DFT results

Au on a lattice site in diamond cubic Si (charge +1, spin 1, about Cs symmetry, nucleus: Si with 4 Si at 2.35 to 2.36 Å, 5.91 Å from the atom with the most spin, mean of 3 alike) was studied in r2SCAN on HSE06 geometries (remark: the ground state is unsure; the isotropic part lacks core polarization), where its ²⁹Si Fermi contact term equals -9.84 MHz and its ²⁹Si anisotropic hyperfine parameter b (with A∥ = a + 2b) equals -2.30 MHz. Ti replacing Si in 4H-SiC (4H polytype, charge -1, spin 1/2, on the quasi-cubic site of Si, about C1 symmetry, nucleus: Si with 4 C at 1.83 to 1.90 Å, 3.08 Å from the atom with the most spin, mean of 2 alike) was studied in DD-PBE0 on HSE06 geometries (remark: not fully relaxed; sensitive to the k-mesh; rough, as it's sensitive to the k-mesh; the isotropic part lacks core polarization), where its ²⁹Si Fermi contact term equals -32.5 MHz and its ²⁹Si anisotropic hyperfine parameter b (with A∥ = a + 2b) equals -0.95 MHz.